DFT results

When the Ca3GeO(110) (Imma)/SrZnO2(001) (Pnma) heterojunction, coincidence cell 2 is calculated with r2SCAN+rVV10 with HSE06 band edges, the valence offset (film less substrate) is 3.88 eV and the conduction offset (film less substrate) is 0.633 eV.